Simulation summary

Crystal & Space group & Case & Theory & Result \\
\hline
monoclinic ordered Mn$_2$Ga$_{0.5}$Al$_{2.5}$ & No. 12 & (1 0 0)-oriented surface, t$_{film}$ = 11.8 Å & BLYP & net magnetic moment μ 1.01 μB per atom \\
tetragonal V$_2$Ti$_2$ZrN$_5$ & No. 139 & (1 1 0)-oriented surface, t$_{film}$ = 6.4 Å & PBEsol & electron work function 3.06 eV \\
triclinic Ge$_2$SbS$_3$ & No. 2 & - & r²SCAN+rVV10 & electronic DOS in a window of about ±0.4 eV centered on the Fermi energy 0.183 states/eV per atom \\
rhombohedral GaNiO$_3$ & No. 148 & - & r²SCAN & lowest optical phonon frequency at Γ (imaginary shown as negative) 173.5 1/cm \\